Compound & Method & Nearest Ru neighbor distance in the transition-state geometry of the most favorable hop [Å] & z$_{TS}$ − z$_{top}$(clean) for the lowest-barrier hop [Å] & Bader charge at the transition state of the lowest-barrier hop [e] & abs(m$_{s}$) of the adatom from Hirshfeld partitioning, saddle point of the lowest-barrier hop [Bohr magnetons] \\
\hline
a single Mn adatom on Ru(0001) under 1.5% of biaxial compression & r2SCAN+rVV10 & 2.48 & 2.06 & 0.62 & 4.54 \\